Calculated properties

We ran DFT-r2SCAN on CaRhGeSi2 [I4mm] and found that its unit-cell edge length a is 4.181 angstrom, its lattice constant c is 10.19 angstrom, its theoretical density is 5.064 g/cm^3, its average nearest-neighbor distance ⟨d$_{NN}$⟩ is 2.515 angstrom and its minimum atomic pair distance r$_{min}$ is 2.347 angstrom.
We ran DFT-r2SCAN on substitutional Sb on the Si site in Sc$_3$MnAl$_3$Si$_2$ [No. 157] (1 in 6) (remark: not the ground state) and found that its unit-cell edge length a is 6.670 angstrom, its lattice constant c is 4.048 angstrom, its average of the 9 shortest interatomic distances from the doping site is 2.863 angstrom and its atomic volume change ΔΩ/Ω$_0$ is 2.241 %.
We ran DFT-r2SCAN on SrMg4AgZn2 [R-3m] and found that its unit-cell edge length a is 4.660 angstrom and its lattice constant c is 29.30 angstrom.
When Sb substituting for Cd (site 1 of 4) in Cd4Zn2S5Se [P3m1] (1 in 12) is calculated with DFT-r2SCAN, the unit-cell edge length a is 4.036 angstrom, the lattice constant c is 20.56 angstrom, the average of the 4 shortest interatomic distances from the doping site is 2.764 angstrom and the atomic volume change ΔΩ/Ω$_0$ is 0.897 %.